Calculated properties

* Ga6AlP4As3 in Imm2, #44, neutral vacant Ga site (site 5 of 6), 28-atom supercell, referenced to the pure elements: LDA (remark: doubtful: it includes the strain energy of another functional's geometry) defect formation energy 3.89 eV
* theta-Al2Cu, substitutional Nb impurity at the Cu site, Nb doping level: 25%: AM05 electronic density of states near the Fermi level (within about 0.4 eV) 0.422 states/eV per atom
* Pd9Sn2Bi in P4/mmm, #123: PBEsol electronic density of states near the Fermi level (within about 0.4 eV) 0.345 states/eV per atom, Hill-averaged shear modulus G_H 61.13 GPa, VRH Young's modulus 163.7 GPa, elastic stiffness coefficient c11 233.9 GPa, elastic stiffness coefficient c12 134.6 GPa, elastic stiffness coefficient c13 138.4 GPa
* Ta5Nb6Pd in Immm, #71, neutral vacant Ta site (site 2 of 3), supercell size: 24 atoms: r²SCAN electronic density of states near the Fermi level (within about 0.4 eV) 1.007 states/eV per atom
* Cs2CdAsH in P2_1/m, #11, (010) slab, t_film = 4.5 Å: PET-OMat-S (machine-learned potential) surface formation energy 0.19 J/m2
* In3Ga2Al2As7 in P1, #1, neutral vacant Ga site (site 1 of 2), supercell size: 28 atoms: r²SCAN mean outward relaxation of the nearest neighbours around the defect -0.142 Å, largest displacement of a host atom 0.178 Å
* Ta2Pt9In in P4/mmm, neutral Pt vacancy (site 2 of 4), 24-atom cell, from the pure elements: HSE06 (remark: doubtful: it includes the strain energy of another functional's geometry) defect formation energy 2.21 eV
* InGa3AsSb3 in R3m, #160: r2SCAN+D3(BJ)-ATM calculated band gap E_g 0.00 eV
* Cu5Ge in C2/m, neutral Cu-on-Ge antisite, 36-atom cell, Cu-rich: BEEF-vdW (remark: doubtful: it includes the strain energy of another functional's geometry) defect formation energy -0.05 eV
* Ni2AuSn4 in R-3m, #166, (11-20) slab, t_film = 10.5 Å: r²SCAN calculated band gap E_g 0.00 eV
* FeIr4Co3 in C2/m, #12, substitutional Ru impurity at the Ir site, 1/16 substitution: r2SCAN+rVV10 electronic density of states near the Fermi level (within about 0.4 eV) 1.206 states/eV per atom, spin polarization around the Fermi energy -4.95 %, total magnetization of the cell 43.91 Bohr magnetons, maximum spin magnetic moment on a single atom 3.154 Bohr magnetons
* Fe5B2Si in I4/mcm, #140, substitutional Pt impurity at the Si site, 1/4 substitution: HSE06 substitution energy E_sub 1.15 eV
* MgSnGe2O6 in R3, #146, nanosheet, 2L: HSE06 calculated direct band gap 4.503 eV
* ScMo5 in Cmmm, (100) surface, 11.1 Å film: MACE-MPA-0 (machine-learned potential) surface formation energy 2.39 J/m2
* Ca3RhIn3Ge2 in P-62m, #189, (10-10) slab, t_film = 6.3 Å: r2SCAN+D3(BJ) work function 3.51 eV
* Mo3Al8 in C2/m, (100) surface, 13.5 Å film: HSEsol electronic density of states near the Fermi level (within about 0.2 eV) 0.259 states/eV per atom